Calculated properties

Compound, Symmetry, System, Method, Remark, Density of states within about 0.4 eV of the Fermi level [states/eV per atom]
NbIr, P4/mmm, "Sb substituting for Ir, 1 in 16", r2SCAN meta-GGA, -, 0.698
NbMo11Al4, I-42m, "neutral Nb-on-Mo antisite (site 3 of 3), 32-atom cell", DFT (PBEsol), "doubtful: the average over energy may be far from the value at the Fermi level itself, and can even change the other way", 0.415